P-4m2 Ga2AsP(100) [zincblende (110)] on Fddd SrN6(001) / r2SCAN+rVV10 with HSE06 band edges / valence offset (film less substrate) 2.55 eV / conduction offset (film less substrate) -0.601 eV
R-3m GeSb2Te4(0001) on P4/nmm CaHBr(001) / r2SCAN+rVV10 with HSE06 band edges / valence offset (film less substrate) 2.70 eV / conduction offset (film less substrate) -2.23 eV
Pnma SnS(100) on P-3m1 CaMg2Bi2(10-11) / r2SCAN+rVV10 with HSE06 band edges / valence offset (film less substrate) -1.27 eV / conduction offset (film less substrate) -0.615 eV
SrSnO3/PbZrO3 heterojunction grown on SrSnO3(001) / a dielectric-dependent hybrid + SOC / hole barrier from the first layer into the second -1.43 eV / theoretical first layer's gap 4.28 eV / theoretical second layer's gap 3.39 eV
NbSb2(001) (C2/m)/Ti3InN(110) (Pm-3m) junction / r2SCAN+rVV10 / work of separation 3.53 J/m² / shortest distance across 2.43 Å / contact potential 0.264 eV
AgYTe2(101) (P-42_1m)/InP(111)B (F-43m) junction, lattice match 2 / r2SCAN+rVV10 / work of separation 0.946 J/m² / shortest distance across 2.49 Å / interface dipole -0.771 eV
Au(111) (Fm-3m)/InNbO4(110) (P2/c) junction, lattice match 2 / r2SCAN+rVV10 / shortest distance across 2.32 Å / interface dipole 0.0670 eV
Pb(111) on GeO2(0001) (quartz structure) / r2SCAN+rVV10 with HSE06 band edges / electron barrier 0.218 eV
Au(100) (Fm-3m)/Ba2PdF6(100) (Cmce) junction / r2SCAN+rVV10 (remark: this method failed a lab check: work of separation) / work of separation 0.483 J/m²
Y2C3(100) (I-43d)/Cu(100) (Fm-3m) junction / r2SCAN+rVV10 / work of separation 2.08 J/m² / shortest distance across 2.00 Å / contact potential -1.20 eV
hafnium titanium nitride (Hf2TiN3) [I4/mmm] / r2SCAN meta-GGA / bulk modulus 276 GPa
Rh2P(100) (Fm-3m)/Ba3Nb2O8(01-12) (R-3m) junction, lattice match 2 / r2SCAN+rVV10 / shortest distance across 2.13 Å / interface dipole 1.58 eV
BiInO3(010) (Pna2_1)/InP(110) (F-43m) junction / r2SCAN+rVV10 / work of separation 1.34 J/m² / shortest distance across 2.14 Å / interface dipole -0.215 eV
Cu3Ru/SiO2 gate stack / r2SCAN meta-GGA (remark: a learned potential made the glass) / effective work function 4.11 eV / work function of the parted electrode 4.30 eV / unrelaxed work of separation 0.622 J/m²
NbTe4(100) (P4/mcc)/TaB2(10-11) (P6/mmm) junction / r2SCAN+rVV10 / work of separation 0.929 J/m² / shortest distance across 2.23 Å / contact potential 0.384 eV
InSe(0001) (R3m)/Nd2O2Te(101) (I4/mmm) junction / r2SCAN+rVV10 / work of separation 0.381 J/m² / shortest distance across 3.25 Å / interface dipole 0.835 eV
P63/mmc Pm(0001) on Fm-3m Al(111) / r2SCAN+rVV10 / work of separation 2.43 J/m² / shortest distance across 2.92 Å / contact potential -0.766 eV
Sr5Si3 on SiGe(110) / r2SCAN with HSE06 band edges / electron barrier 0.770 eV / hole barrier 0.265 eV
Imm2 Cu2GeTe3(101) on P63/mmc MoTe2(0001) / r2SCAN+rVV10 with HSE06 band edges (remark: this method failed a lab check: a barrier's change between two metals on one substrate) / electron barrier 0.544 eV / hole barrier 0.664 eV
Y2SiO5(001) (X2 oxyorthosilicate structure)/Au(111) interface / r2SCAN+rVV10 (remark: this method failed a lab check: a work of adhesion's change between two substrates) / work of separation 0.760 J/m² / work of adhesion (at most twice the metal's surface energy) 0.764 J/m² / contact angle 112 degrees
BaAs2P [C2/m] / r2SCAN meta-GGA / density 4.85 g/cm³ / energy above competing phases 10 meV/atom / cohesive energy 3.58 eV/atom
Pd(111) on ZrO2(001) (tetragonal zirconia structure) / r2SCAN+rVV10 (remark: this method failed a lab check: a work of adhesion's change between two substrates) / work of separation 1.22 J/m² / work of adhesion (at most twice the metal's surface energy) 1.22 J/m² / contact angle 111 degrees
P-62m CaP(10-10) on I-42d CuInS2(110) / r2SCAN+rVV10 with HSE06 band edges / valence offset (film less substrate) 0.520 eV / conduction offset (film less substrate) 0.358 eV
Fe5Ir3 [Cmmm], compare: elements / DFT-LDA / volume in LDA 11.35 Å³ per atom / formation energy in LDA 0.010 eV per atom / largest moment on an atom in LDA 0.70 μB